DFT results

crystal  symmetry  case  theory  remark  result
pristine, atomically flat bcc W(110)  -  periodic surface cell of 114 Å²  r2SCAN  -  relaxation of the top interlayer spacing (negative if it contracts) -3.6 %
YCu  Pm-3m  r²SCAN geometry  PBEsol + Boltzmann transport with a constant relaxation time  the same calculation in r2SCAN missed its lab check on Hall coefficients for a constant mean free path  ordinary weak-field Hall coefficient at 295 K (negative if electron-like) 1.35 ×10⁻¹⁰ m³/C
gas-phase reaction Zn(NMe2)2 + H2O → Zn(NMe2)(OH) + HNMe2  -  -  transition-state theory on r2SCAN-D4//PBE0-D3(BJ)  not checked against measurements; the saddle lies below the separated products; the reactants first form a complex; the barrier from the reactants' complex may be much higher  log10 of the rate per molecule in s⁻¹ under 100 Pa of the co-reactant (200 °C) 6.6; log10 of the rate per molecule in s⁻¹ under 100 Pa of the co-reactant (300 °C) 6.0; log10 of the rate per molecule in s⁻¹ under 100 Pa of the co-reactant (400 °C) 5.6
elementary step cyclo-CH(SiCl2)CHCHCHCH* → (Cp)* + SiCl2* on the Si termination of MnP-type RhSi(011) (lattice parameters b < a < c)  -  -  rev-vdW-DF2  -  Si-C distance in the transition state (breaking bond) 2.45 Å; magnitude of the transition state's imaginary frequency (rigid slab) 222 cm-1; net Bader charge on the adsorbate in the transition state -0.34 e; zero-point correction to the forward barrier -0.04 eV